Calculated properties

formula	symmetry	method	remark	heat of formation [eV per atom]
LaCuNiGe$_{2}$	I$\bar{4}$m2	HSE06	doubtful: it includes the strain energy of another functional's geometry	-0.67